Computed values

Bi3Mo2O12Sc [C2/c] | DFT (r2SCAN) | formation energy per atom -2.10 eV per atom
CFe6Ga2 [P4/mmm] | DFT (r2SCAN) | formation energy per atom -0.01 eV per atom
Pd4Ti3Zn4 [Immm] | DFT (r2SCAN) | formation energy per atom -0.50 eV per atom
RbW2O6 [R3m] | DFT (r2SCAN) | formation energy per atom -2.32 eV per atom
Ge2S3 [Pnma] | r2SCAN+rVV10 | formation energy per atom -0.28 eV per atom
C15b Cu5Zr | DFT-PBEsol | formation energy per atom -0.14 eV per atom
HgO4Zn3 [Pmn21] | DFT (r2SCAN) | formation energy per atom -1.27 eV per atom
Nd2Se8Si2Sr [Cc], no spin | r2SCAN+rVV10 | formation energy per atom -1.49 eV per atom
Al3CrMg2S8 [R-3m] | DFT (r2SCAN) | formation energy per atom -1.35 eV per atom
C5Y3 [P4/mmm] | DFT (r2SCAN) | formation energy per atom -0.36 eV per atom
AsCuIn2S2 [Cm] | r2SCAN+rVV10 | formation energy per atom -0.51 eV per atom
CuTi4Se8 [C2/m] | r2SCAN+rVV10 | formation energy per atom -1.20 eV per atom